compound  case  theory  remark  net Pt atom uptake per ALD cycle at 100 °C [atoms/nm²]  net Pt atom uptake per ALD cycle at 200 °C [atoms/nm²]  net Pt atom uptake per ALD cycle at 300 °C [atoms/nm²]  net Pt atom uptake per ALD cycle at 400 °C [atoms/nm²]
three-step thermal Pt ALD on Pt(111) with Pt(CH3)2(cod) as the precursor, then NH3, then H2 as co-reactants  doses: 10 Pa for 2 s then 100 Pa for 10 s then 100 Pa for 10 s, with 5 s purges, cod: 1,5-cyclooctadiene  a mean-field microkinetic model on RPBE//rev-vdW-DF2 (worse than guessing on published processes)  this model missed its lab check; the precursor already loosens a ligand as it lands; the model has no sink for the precursor's carbon, so any that stays limits growth; no growth of Pt; that may be false, as this functional puts deposition too far uphill  0.00  0.00  0.00  0.00